{"formula": "Mn2PdAu5", "sg": "Pbam, orthorhombic", "xc": "DFT (r2SCAN)", "abs(m_spin) on Mn (SOC) [μB]": 4.35, "abs(m_spin) on Pd (SOC) [μB]": 0.14}
{"formula": "Na2AuO2", "sg": "I4/mmm", "xc": "DFT (r2SCAN)", "abs(m_spin) on Au (SOC) [μB]": 0.22, "abs(m_spin) on O (SOC) [μB]": 0.31, "total spin magnetic moment with spin-orbit coupling [μB per formula unit]": 0.92}